{"compound": "HfTi₅N₆", "space_group": "P4/mmm, tetragonal", "system": "oxygen substitutional on nitrogen (site 3 of 4), sublattice concentration 1/24", "method": "r²SCAN", "energy of substitution [eV]": -1.74}
{"compound": "palladium ditelluride", "space_group": "Pa3̄, cubic", "system": "bismuth substitutional on tellurium, sublattice concentration 1/16", "method": "GGA-PBEsol", "remark": "doubtful: it includes the strain energy of another functional's geometry", "energy of substitution [eV]": 0.05}
{"compound": "TaPt₂Se₆", "space_group": "P3̄m1, trigonal", "system": "niobium substitutional on tantalum, sublattice concentration 1/4", "method": "rVV10", "energy of substitution [eV]": -0.23}
{"compound": "NbIr", "space_group": "P4/mmm", "system": "Zr substituting for Ir, 1 in 16", "method": "mBEEF", "remark": "doubtful: it includes the strain energy of another functional's geometry", "energy of substitution [eV]": 1.42}
{"compound": "face-centered cubic metallic silver", "system": "aluminum on a lattice site, sublattice concentration 1/27", "method": "vdW-DF3-opt1", "remark": "doubtful: it includes the strain energy of another functional's geometry", "energy of substitution [eV]": -0.25}
{"compound": "hexagonal gallium mononitride", "system": "titanium substitutional on gallium, sublattice concentration 1/24", "method": "PET-OMat-S (machine-learned potential)", "energy of substitution [eV]": -1.59}
{"compound": "SnGe₇Se₃Te₅", "space_group": "Pm, monoclinic", "system": "phosphorus substitutional on tellurium (site 2 of 5), sublattice concentration 1/10", "method": "r²SCAN+rVV10", "remark": "doubtful: it includes the strain energy of another functional's geometry", "energy of substitution [eV]": 0.49}
{"compound": "Sc₄Ag₂CuAl", "space_group": "R3̄m, rhombohedral", "system": "zinc substitutional on silver, sublattice concentration 1/8", "method": "GGA-PBEsol", "energy of substitution [eV]": -0.30}
{"compound": "Ga2Te5", "space_group": "I4/m", "system": "Pt substituting for Ga, 1 in 8", "method": "PET-OMAD-S+D3(BJ) (machine-learned potential)", "energy of substitution [eV]": 1.85}
{"compound": "Mg₂RuH₄", "space_group": "Cmcm, orthorhombic", "system": "sodium substitutional on magnesium, sublattice concentration 1/16", "method": "HSE", "energy of substitution [eV]": 1.78}
{"compound": "TiNi₁₂", "space_group": "I4/mmm, tetragonal", "system": "cobalt substitutional on nickel (12-fold site), sublattice concentration 1/24", "method": "r²SCAN", "energy of substitution [eV]": 0.03}
{"compound": "zinc orthosilicate phase II", "system": "bismuth substitutional on zinc, sublattice concentration 1/8", "method": "GGA-PBEsol", "energy of substitution [eV]": 3.22}
{"compound": "UIrGa5", "space_group": "P4/mmm", "system": "Al substituting for Ga (12-fold site), 1 in 20", "method": "HSE", "energy of substitution [eV]": 0.07}
{"compound": "KNa2YCl6", "space_group": "R3", "system": "Se substituting for Cl (site 1 of 2), 1 in 18", "method": "GGA-PBEsol", "energy of substitution [eV]": 3.23}
{"compound": "ScNbAs", "space_group": "P4/nmm, tetragonal", "system": "zirconium substitutional on scandium, sublattice concentration 1/8", "method": "GGA-PBEsol", "energy of substitution [eV]": 0.01}
{"compound": "YScAu2Ge2", "space_group": "P3m1", "system": "Ni substituting for Au (7-fold site), 1 in 8", "method": "r²SCAN", "energy of substitution [eV]": -0.23}
{"compound": "Pt₂CuAl", "space_group": "P4/mmm, tetragonal", "system": "indium substitutional on platinum, sublattice concentration 1/16", "method": "r²SCAN+SOC", "remark": "doubtful: it includes the strain energy of another functional's geometry", "energy of substitution [eV]": 1.66}
{"compound": "Sc4Rh2PtGa", "space_group": "R-3m", "system": "Zn substituting for Ga, 1 in 4", "method": "SG4", "remark": "doubtful: it includes the strain energy of another functional's geometry", "energy of substitution [eV]": 0.48}
{"compound": "molybdenum diarsenide", "space_group": "C2/m, monoclinic", "system": "silicon substitutional on molybdenum, sublattice concentration 1/12", "method": "r²SCAN+SOC", "remark": "doubtful: it includes the strain energy of another functional's geometry", "energy of substitution [eV]": 2.94}
{"compound": "Sc₃Ru₂Co", "space_group": "C2/m, monoclinic", "system": "iron substitutional on ruthenium, sublattice concentration 1/8", "method": "r²SCAN+rVV10", "remark": "doubtful: it includes the strain energy of another functional's geometry", "energy of substitution [eV]": 0.83}
{"compound": "NbAu₂", "space_group": "P6/mmm, hexagonal", "system": "chromium substitutional on niobium, sublattice concentration 1/9", "method": "r²SCAN", "remark": "doubtful", "energy of substitution [eV]": 0.93}
{"compound": "CdAs2", "space_group": "I4122", "system": "Cu substituting for Cd, 1 in 8", "method": "MACE-MPA-0 (machine-learned potential)", "energy of substitution [eV]": 0.72}
{"compound": "ε-VPO5", "space_group": "Cc", "system": "Ge substituting for P, 1 in 4", "method": "HSE", "remark": "doubtful: it includes the strain energy of another functional's geometry", "energy of substitution [eV]": 5.35}
{"compound": "rhombohedral dibismuth triselenide", "system": "antimony substitutional on selenium (3-fold site), sublattice concentration 1/21", "method": "BEEF-vdW", "remark": "doubtful: it includes the strain energy of another functional's geometry", "energy of substitution [eV]": 1.45}
{"compound": "diindium trisulfide", "space_group": "I4₁/amd, tetragonal", "system": "lead substitutional on indium (site 2 of 3), sublattice concentration 1/16", "method": "AM05", "remark": "doubtful: it includes the strain energy of another functional's geometry", "energy of substitution [eV]": 1.21}
{"compound": "Hf₄InGaN₂", "space_group": "P6̄m2, hexagonal", "system": "oxygen substitutional on nitrogen, sublattice concentration 1/8", "method": "MACE-MPA-0 (machine-learned potential)", "energy of substitution [eV]": -1.13}
{"compound": "WPt₁₂Al₃", "space_group": "P4/mmm, tetragonal", "system": "nickel substitutional on aluminum (site 1 of 2), sublattice concentration 1/6", "method": "r²SCAN", "energy of substitution [eV]": 2.86}
{"compound": "Ag₂HgSiS₄", "space_group": "Pmn2₁, orthorhombic", "system": "antimony substitutional on mercury, sublattice concentration 1/4", "method": "GGA-PBEsol", "energy of substitution [eV]": 1.09}
{"compound": "A15 Nb3Pt", "space_group": "Pm-3n", "system": "W substituting for Pt, 1 in 8", "method": "PET-OMat-S (machine-learned potential)", "energy of substitution [eV]": 1.75}
{"compound": "PtIn2", "space_group": "Fm-3m", "system": "Sb substituting for Pt, 1 in 8", "method": "OFR2", "remark": "doubtful: it includes the strain energy of another functional's geometry", "energy of substitution [eV]": 1.50}
{"compound": "NiAu3", "space_group": "C2/m", "system": "Pd substituting for Ni, 1 in 8", "method": "BEEF-vdW", "remark": "doubtful: it includes the strain energy of another functional's geometry", "energy of substitution [eV]": -0.61}
{"compound": "KZrSe₂F", "space_group": "P2₁/m, monoclinic", "system": "sulfur substitutional on selenium (5-fold site), sublattice concentration 1/16", "method": "MS-PBEl", "remark": "doubtful: it includes the strain energy of another functional's geometry", "energy of substitution [eV]": -0.28}